We ran r²SCAN+rVV10 on Am4Br4O3 (space group Pmm2) and found that its formation energy is -2.65 eV per atom.
We ran DFT (r2SCAN) on HO5STm (space group P21/c) and found that its formation energy is -2.31 eV per atom.
We ran r²SCAN+rVV10 on RbKTe2 (space group P-62m) and found that its formation energy is -0.99 eV per atom.
When calcium nickel protactinium oxide (Ca2NiPaO6) (space group C2/m) is calculated with r²SCAN+U, the formation energy is -2.93 eV per atom.
We ran r²SCAN+U on beta-FeKO4Si and found that its formation energy is -2.43 eV per atom.
We ran r²SCAN+U on neptunium oxide (NpO3) (space group I4/mcm) and found that its formation energy is -2.85 eV per atom.
When Ir4PdB4 (space group P-1) is calculated with DFT (r2SCAN), the formation energy is -0.24 eV per atom.
We ran r²SCAN+U+rVV10 on Br2Cl2CrCs2 (space group Cmce) and found that its formation energy is -1.81 eV per atom.
When calcium scandium arsenide (CaScAs) (space group P4/nmm) is calculated with DFT (r2SCAN), the formation energy is -1.08 eV per atom.
We ran r²SCAN+rVV10 on InS3Si (space group C2/m) and found that its formation energy is -0.68 eV per atom.
We ran DFT (r2SCAN) on lutetium cobalt iridium boride (LuCoIr2B2) (space group Cmmm) and found that its formation energy is -0.67 eV per atom.
We ran r²SCAN+rVV10 on C28H28CoN2O12 (space group P-1) and found that its formation energy is -0.41 eV per atom.
We ran r²SCAN+rVV10 on francium yttrium selenide (FrYSe4) (space group P4/nbm) and found that its formation energy is -1.36 eV per atom.
We ran r²SCAN+rVV10 on C20H11Cl2F3N4 (space group P-1) and found that its formation energy is -0.11 eV per atom.
We ran r²SCAN+rVV10 on C24H22O4 (space group P-1) and found that its formation energy is -0.16 eV per atom.
We ran r²SCAN+U on lithium magnesium plutonium oxide (Li3Mg2PuO6) (space group C2/m) and found that its formation energy is -2.70 eV per atom.